- aqueous cleavage of the Zn-O bond of Zn(OH)(H2O)2-OZn(OH)(H2O)2 (a cluster model of an oxide of In, Ga, Zn or Sn, such as IGZO or ITO) by two HF, reactants plus 3 explicit H2O, preformed etchant complex conc. 1 M, incoming group attaches to the metal first: LC-ωPBE-D3(BJ)/SMD//B3LYP-D4 (remark: this method missed its lab check; the metal has fewer neighbors than in many solids, so may react far more easily than its film; the metal may hold too few waters; ωB97M-V's barriers on metals are below measured ones; forms with a further bridge, which can be much lower, were left out) Gibbs free energy barrier at 25 °C (largest rise from the reactants or any preceding minimum) 43.9 kJ/mol, log10(k_Eyring/s⁻¹) per bond at 25 °C with 1 mol/L pre-associated etchant 5.1
- HCl-assisted H2O2 oxidation of the Si–H bond in Si(SiH3)2F-H in water (Si cluster model), 3 more explicit waters, c(etchant) = 1 mol/L, etchant preassembled, oxidation in multiple steps: ωB97M-V/SMD//B3LYP-D4 (remark: this method missed its lab check) electronic energy of the entrance-channel complex relative to the separated-reactant asymptote -39.0 kJ/mol, electronic energy ΔE of transition state 1 (hydrogen transfer and Si–O bond formation) referenced to the free reactants 13.5 kJ/mol, E_el(adduct intermediate) − E_el(separated reactants) 12.8 kJ/mol, ΔE_TS2 vs. isolated reactants, H-O formation + Si-H scission + O-O scission 63.1 kJ/mol, E_el(product complex) − E_el(separated reactants) -488.3 kJ/mol
- the reaction RuCl2(CO)3* + Si* → RuCl(CO)3* + SiCl* on Ru(0001) precovered with 12.6 Si per nm², 1.59 nm² cell: optB88-vdW//rev-vdW-DF2 (remark: the same calculation in rev-vdW-DF2 missed its lab check on clean surfaces' barriers; the layer has a lower arrangement that the search missed; the barrier may be far too high, as the path may not begin at the reactant's lowest pose; the search may have missed a lower arrangement of the layer; the clean surface's cell may differ in width; the clean surface's value is doubtful) change in apparent activation energy relative to the clean surface, both measured from the gas phase 2.31 eV
- Ti-site co-substituted BaTiO3 perovskite (1 In + 1 Nb, 8-f.u. cell), minimum-energy configuration among those sampled, fully optimized, Cm symmetry, a ≤ b ≤ c in pseudocubic notation: LDA (remark: the same calculation in PBEsol on the r2SCAN+rVV10 structure missed its lab check) clamped-ion permittivity ε_∞,a 5.82, ion-clamped dielectric constant along b 5.82, optical dielectric constant along the c axis 5.60
- reaction Si2H6* → SiH3SiH2* + H* on Si-terminated tetragonal MoSi2(112) precovered with 4.0 PF3 per nm², in-plane cell area 1.24 nm²: harmonic transition-state theory on RPBE//rev-vdW-DF2 (remark: the layer has a lower arrangement that the search missed; the surface itself rearranges; counts from the reactant's rearranged layer; the top may be too high, as its layer is in a higher form than the reactant's; the search may have missed a lower arrangement of the layer) log10 of the probability of reaction per impinging gas molecule at 300 °C, provided the layer does not block it -11.7
- palladium adatom on aluminum (100): r²SCAN+rVV10 (remark: this method missed its lab check on barriers; the adatom is partly embedded, or the surface buckles under it) ΔE_hop, easy direction 1.337 eV
- amorphous Ga-Zn oxide (Ga:Zn = 2:1), Ga atom (bonded to 4 O; 3.63 Å from the defect) at interstitial H (charge -1; as H on metal; nearest metals Ga at 1.6 Å, Zn at 1.9 Å, Ga at 3.0 Å, Ga at 3.3 Å and Ga at 3.6 Å): LAK on r²SCAN geometries (remark: such values missed their lab check; a learned potential made the glass; usually not the lowest form at this charge; includes a lasting rearrangement of the glass) ⁷¹Ga C_Q 11.6 MHz
- NiSi (nickel monosilicide) (space group Pnma, No. 62), randomly distributed substitutional W on Ni sites, mean over directions with stationary atoms, defect-to-lattice-site ratio 6.2:100, or 12% of the nickel positions: r²SCAN + Kubo-Greenwood on PBEsol geometries (remark: a cell changed shape, which a film might not allow) residual resistivity ρ_0 148 uOhm cm, residual electrical resistivity normalized by defect concentration 24 μΩ cm per % of sites
- reconstructed hydroxylated tetragonal SrTiO3(001), SrO-terminated, with OH bridging two Sr and lattice OH, after adsorbing 5.0 HCl per nm², surface area of 1.21 nm² per cell: r²SCAN+rVV10 (remark: a rebuilt layer, which a real surface needn't reach) mean net atomic charge (Bader) before modification, surface O that gains 1 added H neighbors -1.33 e, mean Bader charge of surface O bonded to 1 added H, after modification -1.29 e, mean length of the intact back bonds to Sr, Ti before the modification (surface O bonded to 1 H of the added atoms) 2.344 Å, mean length of the intact back bonds to Sr, Ti after the modification (surface O bonded to 1 H of the added atoms) 2.481 Å
- Mo (molybdenum) (space group Im-3m, No. 229), substitutional Cu-Cl pair (both on Mo sites), 108-site supercell, pair separation 4.12 Å, lattice-site separation 4.46 Å, 3 common host neighbors: r2SCAN (remark: this method missed its lab check on indium's pairs in Cu and Ag) pair binding energy (positive when binding is favorable) 0.056 eV
- short-circuited metal-insulator-metal stack (metal: Mo(110), insulator: wurtzite Al0.67Sc0.33N(0001)), 8 cation planes thick, ordered alloy with zigzag chains of the rarer cation, bcc Mo strained to fit the film, single domain, with In in place of all the outermost cations at its top interface, polarized away from the top interface: RPBE on r²SCAN+rVV10 geometries (remark: not checked against measurements; an interface reacted) out-of-plane internal field E_int in the film (positive if parallel to the polarization) -0.5 MV/cm
- near-interface N_O in a-SiO2/a-InGaZnO4 (model 2), at a depth of 3.5 Å in amorphous InGaZnO4 from interface 2: r2SCAN (remark: one site in one model; one charge is only metastable; the glass itself may hold the carrier; includes a wider rearrangement of the stack; the same calculation in HSE06 missed its lab check) thermodynamic charge-state transition energy (+1/0) measured from the valence band top of amorphous InGaZnO4 -0.39 eV